[r2SCAN] Al8SbAs7 (space group No. 216), Zn-on-Al substitution (Zn_{Al}), an ordered alloy, on the 16e site with 3 As + 1 Sb neighbours at a mean 2.49 Å: Bader charge of the Zn atom (defect charge -1) = 0.53 e